When AlSCl (Pnma, #62) is calculated with DFT-HSE06, the computed band gap is 5.00 eV.
We ran DFT-HSE06 on SnBrCl (Pnma, #62) and found that its computed band gap is 3.55 eV.
When AlNaSiO4 (P1, #1) (non-spin-polarized) is calculated with r2SCAN+rVV10, the computed band gap is 5.07 eV.
We ran DFT-HSE06 on TaSe2Cl2 (C2/m, #12) and found that its computed band gap is 1.15 eV.
When LiSiBO4 (I-4, #82) is calculated with DFT-HSE06, the computed band gap is 8.64 eV.
When dipotassium ditelluride (KTe) (P-62m, #189) is calculated with DFT-HSE06, the computed band gap is 1.03 eV.
When Ga2GeO5 (C2/c, #15) is calculated with DFT-HSE06, the computed band gap is 3.95 eV.
We ran DFT-HSE06 on MgThAsN (P4/nmm, #129) and found that its computed band gap is 1.64 eV.
We ran DFT-HSE06 on rubidium carbonate (Rb2CO3) (P63/mmc, #194) and found that its computed band gap is 5.02 eV.
When ScNaRb2I6 (Fm-3m, #225) is calculated with r2SCAN+rVV10, the computed band gap is 2.53 eV.
Experimentally, GeTe (amorphous) has an optical gap of 0.7 eV (amorphous). We ran GW (G0W0@r2SCAN) on GeTe (Imm2) (start: r²SCAN) and found that its computed band gap is 0.73 eV.
We ran DD-r2SCANH with spin-orbit coupling on RbI2O5F (Pc, #7) and found that its computed band gap is 5.72 eV.